Computed values

Formula  Space group  Case  Theory  Remark  Result
Mo(110) at a terrace loading of 3.6 F/nm²  -  etch step *MoOF2 + *F → MoOF3(g) (the Mo is an adatom, and takes F from the terrace), 1.12 nm² cell  RPBE//r²SCAN+rVV10  not checked against measurements  Ea 0.38 eV
CH3F(ads) → CH3(ads) + F(ads) on Si-terminated TaSi2(10-12)  -  -  rev-vdW-DF2  not checked against measurements  reaction energy with each species adsorbed separately -2.08 eV
a 5-atom Ru cluster on Co(0001)  -  -  RPBE  the same calculation in r2SCAN+rVV10 missed its lab check; reactions weren't searched for, so a lower one may exist  ΔE (surface-bond-breaking vs lowest-energy intact configuration) 0.06 eV
low-density amorphous InGaZnO4 (5.53 g/cm³)  -  Ga atom (bonded to 4 O at 1.81 to 1.91 Å), defect-free, quenched sample 5  r²SCAN  such values missed their lab check; a learned potential made the glass  quadrupole interaction constant C_Q of the ⁷¹Ga nucleus 16.7 MHz; ηQ 0.71
appearance of F⁺ from gaseous CF3CH2CHF2 under electron impact (co-products: CF3CH2CHF + 2 e⁻)  -  parent molecule: 1,1,1,3,3-pentafluoropropane  ωB97M-V//ωB97X-D3(BJ)  -  0 K thermochemical threshold energy 22.54 eV
atomic O adsorbed on amorphous Si3N4 with 4.3 NH2 and 4.3 NH per nm²  -  coverage 0.86 per nm²  r²SCAN+rVV10  not checked against measurements; one small patch, and a learned potential made the glass; the surface is metastable, as it has a lower form; a bond of the surface opens  ΔE_ads (negative means binding) -3.48 eV; adsorption energy with respect to 1/2 O2(g) -0.65 eV
zinc-blende SiGe  -  B substituting for Si, an ordered alloy, in its lowest form at each charge  HSE06  the same atoms are lower as another defect; not checked against measurements  triply degenerate eigenvalue of the elastic dipole tensor (q = -1, EF = Ev, > 0 for dilatation of the crystal) -9.4 eV
Si(111), with one H on each top Si atom  -  etch step (*Si)SiCl3 + H2O(g) → *SiH + SiCl3(OH)(g) (H2O breaking the last Si-Si back bond), 1.15 nm² cell  r²SCAN+rVV10  its k-points omit Γ, so the gap may be too wide  E_HOMO (slab, before reaction, vs. vacuum) -5.36 eV; LUMO level of the slab before the etch step (E_vac = 0) -3.93 eV; vacuum-referenced energy of the slab's highest occupied state after reaction and desorption of any volatile product -5.05 eV
anatase TiO2(001) bearing 4.7 terminal OH groups per nm², after uptake of 1.6 HF per nm²  -  1.28 nm² cell  r²SCAN+rVV10  a rebuilt layer, which a real surface needn't reach; from a provisional projection  ⟨ICOHP⟩ of intact O–Ti back bonds, before modification, surface O sites taking up 1 added H -6.00 eV; ICOHP_avg,after of retained O–Ti back bonds for surface O coordinated by 1 added H -6.55 eV
p(2×2)-O/Ir(111) (0.25 ML, fcc hollow)  -  surface Ir atom (bonded to 9 Ir, and to Xe of the adsorbate; 1.2 Å below the adsorbate-free surface's top heavy atom) beside reacted XeF2 (split into Xe (on Ir) and 2 × F (on Ir)), coverage 0.98 per nm²  r²SCAN ΔSCF on r²SCAN+rVV10 geometries  its lab check passed, but had no case like this; other products may be lower  Ir 4f7/2 core-electron binding energy (CEBE) from EF on a scale anchored to one measured line 60.20 eV; Ir 4f7/2 binding energy shift relative to the substrate peak -0.60 eV; initial-state contribution to the Ir 4f7/2 core-level shift relative to the substrate peak -0.60 eV; Ir 4f7/2 final-state shift vs. the substrate line 0.00 eV
amorphous InZnO_x (In/Zn = 1/5)  -  In atom (bonded to 5 O; 2.97 Å from the defect) at interstitial H (charge -1; as H on metal; nearest metals Zn at 1.7 Å, Zn at 1.7 Å, In at 2.7 Å, In at 3.0 Å and Zn at 3.0 Å)  r²SCAN  such values missed their lab check, which had only other elements; a learned potential made the glass; usually not the lowest form at this charge  QCC C_Q for In-115 248 MHz; ηQ 0.60
3C-SiC  F-43m  vanadium (V, which isn't a vacancy) on C's site  r²SCAN  -  V site-projected magnetic moment inside the PAW augmentation sphere, defect charge 0 1.62 μB
Pd2Si  P-62m  0.2 at.% excess Si  PBEsol + dilute-defect thermodynamics  the same calculation in r2SCAN missed its lab check on diffusion in compounds; a lower path may exist; may not be converged with the cell's size; the crystal distorts easily, so it may depend on the cell  Arrhenius activation energy of D⊥c for the Pd antisite-vacancy pair at 300 °C, including defect formation and migration 7.13 eV
amorphous 2:1:1 indium-gallium-zinc oxide  -  O atom (bonded to 1 In and 2 Ga; 3.60 Å from the defect) at an O vacancy holding one H (charge -1; as H on metal; the missing O was bonded to 3 In and 1 Zn; nearest metals Ga at 1.6 Å, In at 1.7 Å, In at 2.4 Å, Zn at 3.0 Å and In at 3.6 Å)  r²SCAN  not checked against measurements; a learned potential made the glass; metals trap two of the electrons, and in HSE06 such forms are almost never as stable as charge +1; without the cell's charged background, about 0.2 eV higher per unit of positive charge; with the core hole its sign may differ  O 1s binding energy shift in the initial-state approximation, relative to the O mean in the pristine film 0.23 eV; O 1s BE shift (initial state only, same atom, defective minus pristine) 0.04 eV
gas-phase dissociative electron attachment e⁻ + InH(OiPr) → In(OiPr)⁻ + H  -  -  PBE0-D3(BJ)//ωB97X-D3(BJ)  not checked against measurements  0 K thermochemical threshold energy 0.61 eV
Cu  No. 225  cleavage fracture on a (111) plane decorated with Ag_Cu substitutional defects, 4.52 Ag per nm² or 1 per 4 primitive cells of the plane, neutral cell, cut between atomic planes 2.06 Å apart  r²SCAN  -  cleavage stress σ at an opening of 0.25 Å (unrelaxed) 16.8 GPa; cleavage stress σ at an opening of 0.45 Å (unrelaxed) 19.8 GPa; cleavage stress σ at an opening of 0.65 Å (unrelaxed) 18.9 GPa; cleavage stress σ at an opening of 0.9 Å (unrelaxed) 15.9 GPa; cleavage stress σ at an opening of 1.4 Å (unrelaxed) 9.41 GPa; cleavage stress σ at an opening of 2.2 Å (unrelaxed) 3.57 GPa
the gas-phase reaction SiH3N(C(CH3)(NCH(CH3)2))(CH(CH3)2) → HiPr-amd + SiH2  -  HiPr-amd: N,N'-diisopropylacetamidine  PBE0-D3(BJ)  -  ν‡ (magnitude of the imaginary frequency) 1360 cm^-1; transition-state Si–H bond length for the bond being broken 1.74 Å; transition-state Si–N bond length for the bond being broken 2.759 Å; N···H distance in the TS geometry (bond making) 1.335 Å
Cl atom elimination from MoCl(CO)3 upon gas-phase electron capture to leave the Mo(CO)3⁻ anion  -  -  ωB97M-V//ωB97X-D3(BJ)  not checked against measurements; unsure, as CCSD(T) disagrees  0 K thermochemical threshold energy 2.70 eV
HCHO* → CH2* + O* on Pt(111)  -  -  r²SCAN+rVV10//rev-vdW-DF2  not checked against measurements  reaction energy with each species adsorbed separately 0.08 eV
one Y atom on free-standing monolayer 1H-TaS2 with one S vacancy in the upper face  -  where it lands from above, in a periodic sheet of 47 atoms  rev-vdW-DF2  -  adatom-side work function 5.03 eV
gaseous SnOCl2⁺  -  doublet, cation of: dichlorooxotin  ωB97X-D3(BJ)  -  R_Sn–O 1.931 Å; Sn–Cl interatomic distance (central atom to ligand) 2.211 Å; Cl–Sn–Cl valence angle 125 °; θ(Cl–Sn–O) 118 °
isolated Ir adatom on Rh(111) under 3% biaxial compressive strain  -  -  transition-state theory on RPBE with PBEsol's prefactor  not checked against measurements; functionals disagree on its spin  per-path rate constant for hopping in the lowest-barrier direction at 25 °C 6.3e+08 s⁻¹; per-path rate constant for hopping in the lowest-barrier direction at 100 °C 3.1e+09 s⁻¹; per-path rate constant for hopping in the lowest-barrier direction at 250 °C 1.9e+10 s⁻¹; per-path rate constant for hopping in the lowest-barrier direction at 400 °C 5.4e+10 s⁻¹
bare C54-phase TiSi2(001)  -  O atom (bonded to N, and to Ti of the surface) of intact adsorbed NO, coverage 0.64 per nm²  r²SCAN ΔSCF on r²SCAN+rVV10 geometries  not checked against measurements; the thin slab distorts; the surface is metastable, as it has a lower form; at best metastable, as a reacted form is lower  O 1s binding energy shift relative to O bonded to 2 H in gas-phase H2O, with the work function of the adsorbate-free surface added -5.28 eV; O 1s binding-energy shift excluding final-state relaxation, with the pre-adsorption surface work function added (reference: O bonded to 2 H in gas-phase H2O) 0.36 eV; screening contribution ΔE_scr to the O 1s XPS shift from O with 2 H nearest neighbours in H2O vapour, after adding the surface's pre-adsorption work function -5.64 eV
SiCl2SiCl3 adsorbed on Si-terminated tetragonal MoSi2(112) precovered with 3.2 CH per nm²  -  1.24 nm² cell  optB88-vdW//rev-vdW-DF2  the same calculation in rev-vdW-DF2 missed its lab check on clean surfaces  formation energy relative to HCl(g), SiH4(g) and H2(g) -5.83 eV; shift in adsorption energy vs. the clean surface (positive if weaker) -0.22 eV
α-quartz SiO2  -  vacancy on the Si sublattice, net spin 0 μB at charge 0 and 1 μB at charge -1, in a metastable form at charge -1  r²SCAN  a lower electronic state was found; one charge is never the lowest (negative U); one vibration describes it poorly; such values missed their lab check  mean number of phonons emitted (Huang–Rhys factor) on relaxing in charge state 0 from the charge -1 geometry 42; effective phonon frequency ħΩ for charge state 0 in the 0/-1 configuration coordinate diagram 66 meV; effective phonon frequency ħΩ for charge state -1 in the 0/-1 configuration coordinate diagram 18 meV
5-layer stack of WS2 in AbA CaC AbA BcB CbC stacking  -  sites lettered from the bottom, anions in capitals  rev-vdW-DF2  not checked against measurements  VB edge position relative to E_vac on the upper side -5.405 eV; conduction band edge Ec relative to the vacuum level on the upper side -4.342 eV
adsorbate-free (111) surface of CoSi2 with Si/Co/Si as its top three atomic layers  -  surface Si atom (bonded to 3 Co and Si, and to N of the adsorbate; 0.1 Å above the adsorbate-free surface's top heavy atom) beside reacted SiH3(NEt2) (split into C4H12NSi (on Co and Si) and H (on Co and Si)), coverage 0.91 per nm²  RPBE ΔSCF on r²SCAN+rVV10 geometries  its lab check passed, but had no case like this; other products may be lower  Si 2p3/2 core-electron binding energy (CEBE) from EF on a scale anchored to one measured line 99.61 eV; Si 2p3/2 binding energy shift relative to the substrate peak 0.11 eV
the aqueous oxidation of the Si-Ge bond of Si(GeH3)(OH)2-GeH3 (a cluster model of SiGe) by ClO⁻  -  3 further explicit waters, etchant at 1 mol/L, multistep oxidation  ωB97M-V/SMD//B3LYP-D4  this method missed its lab check; ωB97M-V's barriers for Ge and SiGe are far above those from measured etch rates  free energy of activation ΔG_act (25 °C, max. rise from reactants or any prior minimum) 40.0 kJ mol⁻¹; log10 of the Eyring rate constant per bond (s⁻¹) at 25 °C and 1 M etchant 5.8; dilute-limit log k at 25 °C (k = second-order Eyring rate constant per bond in M⁻¹ s⁻¹) 5.8
O vacancy with one H inside, in amorphous InSiO (cation ratio In:Si = 5:1)  -  charge -1, with H bonded to In at 1.75 Å, and 2.38 Å from the nearest O  r²SCAN  a learned potential made the glass; this method's wavenumbers just missed their lab check  frequency of the highest harmonic H mode 1583 cm^-1; H Bader charge -0.38 e
hydrolytic Zr–N bond cleavage with H3O⁺ in acidic aqueous solution (oxidised zirconium nitride surface modelled as a Zr(OH)3-NH2 cluster)  -  3 further explicit waters, etchant at 1 mol/L, hydrolysis  B3LYP-D4/C-PCM  this method missed its lab check; the metal has fewer neighbors than in many solids, so may react far more easily than its film; the metal may hold too few waters; ωB97M-V's barriers on metals are below measured ones  Gibbs free energy increase at 25 °C between the two points that define the ωB97M-V barrier 53.0 kJ mol⁻¹
amorphous In-Ga-Zn oxide (In:Ga:Zn = 3:1:2)  -  O atom (bonded to 1 In, 1 Ga and 1 Zn; 3.53 Å from the defect) at an O vacancy (charge +2; the missing O was bonded to 2 In and 1 Ga; nearest metals In at 2.2 Å, In at 2.5 Å, Ga at 3.0 Å, Ga at 3.1 Å and In at 3.3 Å)  r²SCAN  not checked against measurements; a learned potential made the glass; includes a lasting rearrangement of the glass; without the cell's charged background, about 0.2 eV higher per unit of positive charge; with the core hole its sign may differ  O 1s binding energy shift in the initial-state approximation, relative to the O mean in the pristine film -0.14 eV; O 1s BE shift (initial state only, same atom, defective minus pristine) 0.06 eV
amorphous In-Ga-Zn oxide (In:Ga:Zn = 1:2:1)  -  11 non-hydroxyl O atoms (those within 4 Å of the defect) at interstitial H (charge +1; as a hydroxyl; nearest metals Zn at 2.4 Å, In at 2.6 Å, In at 2.6 Å, Ga at 2.9 Å and Ga at 3.0 Å)  r²SCAN  not checked against measurements; a learned potential made the glass; without the cell's charged background, about 0.2 eV higher per unit of positive charge  average O 1s XPS binding-energy shift (initial-state approximation, referenced to the same atoms without the defect) 0.09 eV